Task: estimate the vdW-DF2 result for SnPS3 (#7) (remark: doubtful: it includes the strain energy of another functional's geometry).
Answer: E_f -0.54 eV/atom

Task: estimate the MACE-MPA-0 (machine-learned potential) result for Pb2Rh3Te2 (#166).
Answer: E_f -0.23 eV/atom

Q: What does SevenNet-l3i5 (machine-learned potential) give for ordered MnSe0.25Te0.75 (#99) (remark: not the ground state; doubtful: it includes the strain energy of another functional's geometry)?
A: The E_f is -0.14 eV/atom.

Q: What does PET-OMAD-S (machine-learned potential) give for ordered Na0.5Li0.5AlSe2 (#123)?
A: The E_f is -0.72 eV/atom.

Task: estimate the optB88-vdW result for TiGe2 (Cmcm).
Answer: E_f -0.31 eV/atom

Task: estimate the GGA-PBE result for YSc2N3 (P-3m1).
Answer: E_f -1.81 eV/atom

Q: What does PBE+U give for CoZnAgF6 (#163)?
A: The E_f is -2.06 eV/atom.

Task: estimate the r²SCAN+rVV10 result for InZnScO4 (#160) (remark: doubtful: it includes the strain energy of another functional's geometry).
Answer: E_f -2.44 eV/atom